Computed values

| compound | case | theory | remark | result |
|---|---|---|---|---|
| SiClF2–TiSi2(131) adsorption system (Strukturbericht C54 substrate, Si/Ti termination, Miller indices in the a < b < c setting) | - | rev-vdW-DF2 | this method missed its lab check | E_form using HF, SiH4, HCl and H2 gases as references -5.07 eV |
| CHCHCCH/Ir(211) | - | rev-vdW-DF2 | this method missed its lab check | reaction energy of formation from gaseous CH4 and gaseous H2 3.21 eV |
| CH3CH2CH2CH/Mo(110) | - | r²SCAN+rVV10//rev-vdW-DF2 | the same calculation in rev-vdW-DF2 missed its lab check | reaction energy of formation from gaseous CH4 and gaseous H2 1.90 eV |
| Ru(cyclo[C(CHCH3)CHCHCHCH]) adsorbed at the (10-11) face of Ru | - | r²SCAN+rVV10//rev-vdW-DF2 | the same calculation in rev-vdW-DF2 missed its lab check | energy of formation from Ru(s), CH4(g) and H2(g) 6.01 eV |
| amorphous indium gallium zinc oxide (In:Ga:Zn = 3:1:2 in atomic ratio) with interstitial oxygen | at a site where it rests at charge 0 as a peroxide ion, with O bonded to In at 2.12 Å, In at 2.20 Å, and O bonded to Zn at 2.03 Å, In at 2.19 Å, In at 2.27 Å, Fermi level at the conduction band minimum, against ½O2 | DD-PBE0 | a learned potential made the glass; not checked against measurements, and a related check on crystals missed; one site in one model | E_f (q = 0) 1.05 eV; E_f (q = -2) -1.11 eV |
| N vacancy near the interface of a Si3N4 layer on the polar faces of Al0.25Ga0.75N | 5.8 Å into the Al0.25Ga0.75N from interface 2, the N face, (000-1), of Al0.25Ga0.75N against Si3N4, at a site bonded to 2 Al + 2 Ga, Fermi level at the VBM of Al0.25Ga0.75N, against N2 molecules | DFT-HSE06 | one site in one model; not checked against measurements | E_f (q = +3) -0.89 eV; E_f (q = +2) -0.02 eV; E_f (q = +1) 0.89 eV; E_f (q = 0) 4.58 eV |
| CHNH adsorbed on Si-terminated ZrSi2(021) (axes c < a < b) | - | rev-vdW-DF2 | this method missed its lab check | reaction energy to form it from the gases CH4, NH3 and H2 0.95 eV |
| CCCC adsorbed on Si-terminated CoSi2(111) | - | r²SCAN+rVV10//rev-vdW-DF2 | the same calculation in rev-vdW-DF2 missed its lab check; the surface itself rearranges | reaction energy of formation from gaseous CH4 and gaseous H2 8.52 eV |